Calculated properties

## CoSi2 (space group I4/mcm), at 4.5 GPa
DFT (r2SCAN) results
remark: without LO-TO splitting
ω_max(Γ): 457 cm^-1

## Ca2SF2 (space group P-3m1), +4.5% shear strain between [0001] and [1-100]
DFT (r2SCAN) results
εs: 8.8

## orthorhombic La2MnCoSi6 (space group Amm2, #38)
r2SCAN+rVV10 results
near-Fermi-level density of states (DOS, window half-width ≈ 0.4 eV): 0.436 states/eV per atom
formation energy referenced to the I4mm phases of LaMnSi3 and LaCoSi3: -5.460 meV atom⁻¹

## hexagonal CsNaTe (space group P-6m2, #187)
hybrid DFT (HSE06) results
calculated energy band gap: 2.45 eV

## tetragonal BaRuNiAs2 (space group I-4m2, #119)
AM05 results
calculated energy band gap: 0.00 eV

## tetragonal ZrTaRh2 (space group P4/mmm, #123)
DFT (PBEsol) results
heat of formation: -0.58 eV/atom

## Ba2SrMg2As4 (space group C2/m)
hybrid DFT (HSE06) results
formation energy referenced to the C2/m phases of Ba3Mg2As4 and Sr3Mg2As4: -14.49 meV atom⁻¹

## BaSrSn2Te4 (space group P2/m)
DD-r2SCANH results
calculated minimum direct band gap: 1.853 eV